Computed values

formula & space group & case & theory & remark & result \\
\hline
GaAlN2 & P3m1 & +3% uniaxial strain along [0001], other dimensions held & GW (G₀W₀@PBE) & - & computed band gap 3.9 eV \\
Mo4 S5 Se3 & Cm & - & r²SCAN+D3(BJ) & - & shortest distance from Mo to its first shell of neighbours 2.393 Å; longest distance from Mo to its first shell of neighbours 2.530 Å \\
CoNiAl2 & P4/mmm & - & DFT-PBEsol & - & lattice constant a 2.827 Å; lattice constant c 5.755 Å; density 6.194 g/cm³; mean distance to the nearest neighbour 2.457 Å; shortest distance from Ni to its first shell of neighbours 2.475 Å; longest distance from Ni to its first shell of neighbours 2.475 Å \\
titanium nitride & P6₃/mmc & - & DFT (LDA) & doubtful & mean Fermi velocity 3.769 10⁵ m/s \\
B3 Ru2 & P6₃/mmc & +2% equibiaxial strain in (10-10) & vdW-DF2 & - & density of states within about 0.2 eV of the Fermi level 0.266 states/eV per atom; energy relative to the unstrained cell 12.34 meV/atom; mean in-plane stress, positive in tension 9.586 GPa \\
Al2 Ga1 N3 & P3m1 & +0.5% equibiaxial strain in (0001) & DFT-PBE & - & mean electron mass 0.27 m_e \\
Hf1 O6 Sr2 Ti1 & I4/m & - & DFT-PBE & - & volume 13 Å³/atom \\
C2 N1 Nb1 Ti2 & I4mm & -4.5% [100] uniaxial strain & LAK & - & density of states within about 0.2 eV of the Fermi level 0.297 states/eV per atom \\